Q: What does DFT (PBEsol) give for Ga₃Co₈Fe₄Ge in Pm-3m?
A: The phonon-limited resistivity along the most conductive direction at 300 K is 6.53 μΩ-cm, the mean spin polarisation of the phonon-limited current is 71 %, the magnitude of the mean spin polarization P of the phonon-limited conductivity is 71 % and the maximum current spin polarization in any direction (electron–phonon scattering only) is 71 %.

Task: estimate the Boltzmann equation in r2SCAN, with Zn's mass set to 28 result for BeZnSi₂N₄ in Pc (temperature: 300, grain: 50, mass of: Zn, mass: 28.0).
Answer: mean LTC at 300 K and 50 nm grain size from BTE calculations with the r2SCAN meta-GGA after changing one element's atomic mass 14.55 W/m-K

Q: What does r2SCAN+rVV10 give for AgCd2InSe4 in Cm?
A: The mean atomic volume is 28.0 Å³ per atom.

Task: estimate the r2SCAN, from the Fermi surface result for NbV2B4 in Immm.
Answer: direction-averaged plasma frequency 4.86 eV